ωB97X-D3(BJ) gives gaseous Hf(NHMe)(NMe2)3⁻ (doublet, anion of: tris(dimethylamido)(methylamido)hafnium) (remark: the ion is at best metastable) a shortest centre–ligand Hf–N bond distance of 2.095 Å, a longest Hf(center)–N(ligand) distance of 2.130 Å, a θ_min(N–Hf–N) of 95 degrees and a maximum bond angle θ(N-Hf-N) of 159 degrees.